DFT results

Q: What does DFT (PBEsol) give for rhombohedral CsLi$_{2}$BiBr$_{6}$ in R$\bar{3}$, No. 148 ((10$\bar{1}$0) biaxial strain, ε = -1%)?
A: The softest optical mode frequency at q = 0 (negative if unstable) is 31.76 cm^-1, the average ε$_{∞}$ is 3.374 and the isotropically averaged refractive index n(λ → ∞) is 1.837.

Task: estimate the DFT (PBEsol) result for rhombohedral Ga$_{3}$BP$_{4}$ in R3m, No. 160.
Answer: volume per atom 17.9 Å³/atom

Task: estimate the PET-OMAD-S (machine-learned potential) result for orthorhombic ordered MoS$_{1.5}$Se$_{0.5}$ in Imm2, No. 44.
Answer: formation energy -0.67 eV/atom

Q: What does hybrid DFT (HSE06) give for monoclinic YZrSb$_{2}$ in C2/m, No. 12?
A: The volume per atom is 26.7 Å³/atom.

Task: estimate the hybrid DFT (HSE06) result for Al3As2Sb in P31m (on the lattice of Ga3As2Sb).
Answer: computed min. direct gap 1.626 eV

Q: What does DFT (r2SCAN) give for tetragonal yttrium orthovanadate (YVO$_{4}$) in I4$_{1}$/amd, No. 141 (strained +3% in shear between [001] and [100])?
A: The softest optical mode frequency at q = 0 (negative if unstable) is 92.02 cm^-1.

Task: estimate the PET-OMAD-S (machine-learned potential) result for tetragonal ordered InP$_{0.8}$Sb$_{0.2}$ in I$\bar{4}$m2, No. 119 ((001)-plane biaxial strain: -3%, cell clamped out of plane).
Answer: strain energy per atom 21.13 meV per atom and average in-plane normal stress (+ tensile, − compressive) -4.440 GPa

Q: What does DFT (r2SCAN) give for beta-beryllium oxide?
A: The stiffness matrix element C33 is 482.4 GPa, the stiffness matrix element C44 is 138.9 GPa, the Hill-averaged Poisson ratio is 0.229, the longitudinal wave speed c$_{L}$ in a polycrystal is 11.62 km/s, the S-wave velocity of the polycrystalline material is 6.894 km/s and the Debye temperature Θ$_{D}$ from the average sound velocity is 1180 K.
When BeO (P63mc) is measured, the Poisson's ratio is 0.25 (ceramic, rough typical value), the transverse speed of sound is 7.03 km/s (ceramic, sample density 2.84 g/cm3, not fully dense) and the Debye temperature is 1173 K. When BeO (wurtzite, P63mc) is measured, the longitudinal speed of sound is 12.391 km/s (298 K, Hill average from single-crystal constants, ultrasonic pulse).